{"compound": "Co1 Ga2 Ge1 O6", "space_group": "C2/c", "method": "r2SCAN+U", "K_0 [GPa]": 187}
{"compound": "Cu4 Ir1 Ta1", "space_group": "F-43m", "method": "r2SCAN", "shear elastic modulus [GPa]": 99.7, "elastic modulus [GPa]": 262, "Poisson's coefficient ν": 0.31, "mass density [g/cm^3]": 13.8, "bulk modulus −V(∂P/∂V) [GPa]": 234, "elastic anisotropy index Aᵁ": 0.06}
{"compound": "Si7 Ti4 Zn1", "space_group": "I-4m2", "method": "r2SCAN", "worst-axis resistivity scaling figure of merit ρ_0 × λ [×10⁻¹⁶ Ω m²]": 60.5}
{"compound": "Ac1 Ga1 O3", "space_group": "Pm-3m", "method": "r2SCAN shifted to the HSE06 gap", "RI (long-wavelength limit)": 2.04, "optical permittivity ε_opt": 4.15, "refractive index n (λ = 589 nm)": 2.07, "V_d": 50, "direct absorption edge (α = 1 μm⁻¹) [eV]": 5.06, "calculated onset–gap separation (E_onset − E_gap) [eV]": 0.12}
{"compound": "P1 S2 Sc3", "space_group": "P-3m1", "method": "HSE06", "calculated energy band gap [eV]": 0.0}
{"compound": "S4 Y3", "space_group": "C2/m", "method": "r2SCAN", "Bader volume averaged over Y sites [Å³]": 14.8, "Bader volume averaged over S sites [Å³]": 31.5}
{"compound": "ordered SrCu2Ge1.5Si0.5", "space_group": "P-4m2", "method": "r2SCAN", "Sr 4d PDOS at E_F (states/eV/Sr atom)": 0.35, "Cu 3d PDOS at E_F (states/eV/Cu atom)": 0.14, "Ge 4s PDOS at E_F (states/eV/Ge atom)": 0.050, "Ge 4p PDOS at E_F (states/eV/Ge atom)": 0.51, "Si 3p PDOS at E_F (states/eV/Si atom)": 0.40}
{"compound": "Mg2 Mn1 O6 Sb1", "space_group": "P1", "method": "r2SCAN+U", "11 component of the elastic stiffness tensor in Voigt notation [GPa]": 311, "12 component of the elastic stiffness tensor in Voigt notation [GPa]": 126, "13 component of the elastic stiffness tensor in Voigt notation [GPa]": 111, "22 component of the elastic stiffness tensor in Voigt notation [GPa]": 274, "23 component of the elastic stiffness tensor in Voigt notation [GPa]": 97.3, "33 component of the elastic stiffness tensor in Voigt notation [GPa]": 285}
{"compound": "La1 Pd5 Sn2", "space_group": "Immm", "method": "r2SCAN", "reflectance at a wavelength of 450 nm [%]": 46, "reflectance at a wavelength of 550 nm [%]": 49, "reflectance at a wavelength of 633 nm [%]": 49, "reflectance at a wavelength of 650 nm [%]": 50}
{"compound": "Ca2Br3Cl", "space_group": "C2/m", "method": "r2SCAN+rVV10", "m_h* (DOS) [mₑ]": 1.9, "effective density of states for holes at room temperature [cm^-3]": 6.4e+19, "E(VB) − E(VB−1) [eV]": 0.18}
{"compound": "Au2 Ca4 N1", "space_group": "I4/mmm", "method": "r2SCAN", "formation energy from the elements [eV per atom]": -0.8}
{"compound": "C8H16CuIN4S2", "space_group": "C2/c", "method": "r2SCAN+rVV10", "nearest-neighbour bond length d(N–H) [angstrom]": 1.02, "nearest-neighbour bond length d(H–C) [angstrom]": 1.09, "nearest-neighbour bond length d(N–C) [angstrom]": 1.34, "nearest-neighbour bond length d(C–S) [angstrom]": 1.71, "nearest-neighbour bond length d(Cu–S) [angstrom]": 2.19, "nearest-neighbour bond length d(Cu–I) [angstrom]": 2.56}